* Mg2CdZn2Te5 (C2), temperature: 300: derived from AMSET without the carriers' screening of phonons (r2SCAN's bands fitted to HSE06's, with spin-orbit coupling), and from the phonons' Boltzmann equation (r2SCAN+rVV10) dimensionless figure of merit at 900 K, optimized over hole concentration, with the phonon thermal conductivity scaled from 300 K 0.532
* CsGaS2-mC16: strained cells' levels (r2SCAN, without spin-orbit coupling) CBM deformation potential E_def 1.0 eV